{"compound": "Ir2CoMn", "space_group": "#119", "method": "r²SCAN", "plasma energy [eV]": 3.34, "root-mean-square Fermi velocity [×10⁵ m/s]": 2.38, "resistivity–mean free path product (ρλ) [×10⁻¹⁶ Ω m²]": 11.8, "min. plasma freq. [eV]": 2.48, "maximum plasma energy ħω_p [eV]": 3.70, "resistivity–mean free path product along the best axis [×10⁻¹⁶ Ω m²]": 10.0}
{"compound": "Sm2CuAs3O", "space_group": "Pnma", "method": "r²SCAN", "average volume of samarium atoms by Bader partitioning [Å^3]": 17.5, "average volume of copper atoms by Bader partitioning [Å^3]": 13.1, "average volume of arsenic atoms by Bader partitioning [Å^3]": 24.8, "average volume of oxygen atoms by Bader partitioning [Å^3]": 14.5}
{"compound": "Ni2SrSb2", "space_group": "#129", "method": "r²SCAN", "formation energy from the elements [eV atom⁻¹]": -0.57}
{"compound": "In2ZnAu8", "space_group": "#71", "method": "r²SCAN", "mean Bader effective charge Q_B of Au [e]": -0.31, "mean Bader effective charge Q_B of Zn [e]": 0.69, "mean Bader effective charge Q_B of In [e]": 0.91}
{"compound": "MgGaF6", "space_group": "Fm-3m", "method": "r²SCAN", "magnetic moment [Bohr magnetons per atom]": 0.12}
{"compound": "PuNH", "space_group": "F-43m", "method": "r²SCAN", "Pu local moment [Bohr magnetons]": 3.67}
{"compound": "Ir2BaSi2", "space_group": "#14", "method": "r²SCAN", "plasma energy [eV]": 2.34, "root-mean-square Fermi velocity [×10⁵ m/s]": 3.76, "resistivity–mean free path product (ρλ) [×10⁻¹⁶ Ω m²]": 35.7, "min. plasma freq. [eV]": 1.53, "maximum plasma energy ħω_p [eV]": 3.15, "resistivity–mean free path product along the best axis [×10⁻¹⁶ Ω m²]": 20.4}
{"compound": "orthorhombic palladium disulfide", "method": "r²SCAN+rVV10 shifted to the HSE06 gap", "static index of refraction (electronic only)": 3.29, "high-frequency relative permittivity": 10.8, "index of refraction at 589 nm": 4.35, "static electronic birefringence": 1.020, "optical anisotropy Δn (589 nm)": 1.772, "E_onset (direct absorption, α = 1/μm) [eV]": 1.84}
{"compound": "RuNa5O5", "space_group": "#12", "method": "r²SCAN", "electron effective mass [mₑ]": 0.32}
{"compound": "Ti3AlRbO8", "space_group": "#8", "method": "r²SCAN", "electron effective mass along b [mₑ]": 1.3, "effective electron mass at 22° to the ab-plane normal [mₑ]": 27, "electron effective mass in a direction tilted 22 degrees from the a axis [mₑ]": 44}
{"compound": "BaCu(SeO4)2", "space_group": "P-1", "method": "r²SCAN", "C24 [GPa]": 3.6, "C25 [GPa]": -1.0, "C26 [GPa]": 1.7, "C34 [GPa]": -12.1, "C35 [GPa]": -4.5, "C36 [GPa]": 0.5}
{"compound": "half-Heusler PtLuSb", "space_group": "#216", "method": "r²SCAN", "K/G": 2.03, "P-wave velocity V_P [km/s]": 3.99, "transverse elastic wave velocity v_t [km/s]": 2.17, "average elastic wave velocity v_m [km/s]": 2.42, "characteristic Debye temperature Θ [K]": 255, "theoretical minimum κ_L [W/m-K]": 0.58}
{"compound": "BiZnAu4La2", "space_group": "#164", "method": "r²SCAN", "C11 [GPa]": 111, "C12 [GPa]": 78.1, "C13 [GPa]": 64.2, "C33 [GPa]": 95.6, "C44 [GPa]": 25.4, "C14 [GPa]": -8.3}
{"compound": "Au2CuPS4", "space_group": "#1", "method": "r²SCAN", "calculated band-gap energy [eV]": 1.30}
{"compound": "MgSr2BaSe4", "space_group": "#63", "method": "HSE06", "calculated band-gap energy [eV]": 2.80}
{"compound": "CdMn3Cl8", "space_group": "R-3m", "method": "r²SCAN+U+rVV10", "volume per atom [Å3/atom]": 23.3}
{"compound": "Na5GeP3", "space_group": "#14", "method": "r²SCAN", "m*_h,b [mₑ]": 1.7, "valence-band hole effective mass at an angle of 6° to the reciprocal axis c* [mₑ]": 1.8, "effective hole mass along a direction 6° from the a axis [mₑ]": 5.0}
{"compound": "Rh2Ca3As4", "space_group": "#12", "method": "r²SCAN", "C11 [GPa]": 92.0, "C12 [GPa]": 60.0, "C13 [GPa]": 37.0, "C22 [GPa]": 146, "C23 [GPa]": 23.5, "C33 [GPa]": 112}
{"compound": "Ca4Pd3Au", "space_group": "Pmm2", "method": "r²SCAN", "absorptive part of the interband relative permittivity at 0.5 eV": 20, "absorptive part of the interband relative permittivity at 0.75 eV": 25, "absorptive part of the interband relative permittivity at 1 eV": 26, "absorptive part of the interband relative permittivity at 1.25 eV": 23, "absorptive part of the interband relative permittivity at 1.5 eV": 21, "absorptive part of the interband relative permittivity at 2 eV": 13}
{"compound": "CeCs2I4Br2", "space_group": "#12", "method": "r²SCAN+rVV10", "band gap pressure coefficient [meV/GPa]": 17.0, "calculated ∂E_g/∂(ln V) [eV]": -0.22, "calculated dE_g^dir/d ln V [eV]": -0.22, "K [GPa]": 13.1}
{"compound": "In4Au2Pr", "space_group": "#62", "method": "r²SCAN", "volume-specific absorption cross-section σ_abs/V of a small sphere in H₂O (400–700 nm) [μm²/μm³]": 10, "volume-specific absorption cross-section σ_abs/V of a small sphere in H₂O (700–1350 nm) [μm²/μm³]": 3.7}
{"compound": "La2OSBr2", "space_group": "#26", "method": "r²SCAN+rVV10", "E_hull [meV/atom]": 98, "atomization energy per atom [eV atom⁻¹]": 5.68, "volumetric mass density [g/cc]": 5.11}
{"compound": "Rh4NbMg3", "space_group": "#139", "method": "r²SCAN", "(ρλ)_max (worst transport axis) [×10⁻¹⁶ Ω m²]": 19.6}
{"compound": "ordered Ba0.5Ca0.5Au", "space_group": "#123", "method": "r²SCAN", "volume per atom [Å3/atom]": 27.4}
{"compound": "Bi2Rh2TiZr", "space_group": "#6", "method": "r²SCAN", "mean Bader effective charge Q_B of Zr [e]": 1.61, "mean Bader effective charge Q_B of Ti [e]": 1.43, "mean Bader effective charge Q_B of Rh [e]": -1.30, "mean Bader effective charge Q_B of Bi [e]": -0.22}
{"compound": "C18H38FeN14Ni", "space_group": "P-1", "method": "r²SCAN+rVV10", "volume per atom [Å3/atom]": 8.2}
{"compound": "La6P5F", "space_group": "#12", "method": "r²SCAN+rVV10", "absorptive part of the interband relative permittivity at 0.5 eV": 10, "absorptive part of the interband relative permittivity at 0.75 eV": 3.5, "absorptive part of the interband relative permittivity at 1 eV": 1.6, "absorptive part of the interband relative permittivity at 1.25 eV": 0.95, "absorptive part of the interband relative permittivity at 1.5 eV": 0.85, "absorptive part of the interband relative permittivity at 2 eV": 5.0}
{"compound": "Ba2GaTe4", "space_group": "P21/m", "method": "r²SCAN+rVV10", "C44 [GPa]": 15.9, "C55 [GPa]": 19.3, "C66 [GPa]": 14.2, "C15 [GPa]": -10.4, "C25 [GPa]": 0.7, "C35 [GPa]": 6.4}
{"compound": "Mg2InN", "space_group": "Cmcm", "method": "r²SCAN", "volume per atom [Å3/atom]": 16.8}
{"compound": "Mo3Ti2Si4", "space_group": "#14", "method": "r²SCAN", "(ρλ)_max (worst transport axis) [×10⁻¹⁶ Ω m²]": 17.1}
{"compound": "Sr11P10", "space_group": "#139", "method": "r²SCAN+rVV10", "magnetic moment [Bohr magnetons per atom]": 0.01}
{"compound": "MAX-phase GaMo2C", "method": "r²SCAN", "mean Bader effective charge Q_B of Mo [e]": 0.85, "mean Bader effective charge Q_B of Ga [e]": -0.24, "mean Bader effective charge Q_B of C [e]": -1.47}